DFT results

monoclinic hafnium(IV) oxide, substitutional W on the Hf site paired with an O vacancy, charge -2, spin 1, on the O site with 3 Hf at a mean 2.08 Å, about C1 symmetry, nucleus: Hf with 7 O at 2.04 to 2.25 Å, 3.83 Å from the atom with the most spin | HSE06 (remark: hardly checked against measurements for such a metal; the ground state is unsure; the isotropic part lacks core polarization) | A<sub>iso</sub>(¹⁷⁷Hf) 6.22 MHz | ¹⁷⁷Hf anisotropic hyperfine parameter b (A∥ = a + 2b) -0.24 MHz